First-principles data

At the r²SCAN level, CaCe2N3 in C2/m, monoclinic shows a bulk modulus of 123 GPa.

At the r²SCAN level, Bi6O12Os in P-1, triclinic shows a volume per atom of 15.2 Å^3/atom.

According to r²SCAN, the (211) Ni4Sb12Sn surface in Im-3, cubic (non-spin-polarized) has a specific surface energy of 0.47 J m-2.

According to r2SCAN+rVV10, Bi8Te3 in R-3m, rhombohedral has a calculated bandgap energy of 0.00 eV.